Simulation summary

Au2Ag2SnBi [I4mm], neutral Au-on-Bi antisite, 30-atom cell by DFT-PBEsol => density of states within about 0.4 eV of the Fermi level 0.348 states/eV per atom
Al4RuSc5 [P4/mmm, No. 123] by SevenNet-0 (machine-learned potential) => bulk modulus 85 GPa